With GGA-PBEsol, we obtain for rhombohedral InSnS$_2$ (#166) a mass per unit volume of 5.44 g cm⁻³ and a DOS at the Fermi level of 0.49 per eV per atom.
With r2SCAN, from the optical spectrum, we obtain for Ta3Zn2Al10 (C2/m) an ω$_p$,intra of 3.01 eV.
With r2SCAN+rVV10, we obtain for monoclinic CaNiCo$_2$O$_6$ (#12) (temperature: 300) a r2SCAN BTE lattice thermal conductivity along c at room temperature of 10.65 W/m-K.
Calculations on tetragonal ReOsAl (#107) with r2SCAN, with independent particles yield an optical constant k of the film at 193 nm of 2.38, an index of refraction of the film at 193 nm of 1.59 and a thickness for OD 3 at 193 nm of 45 nm.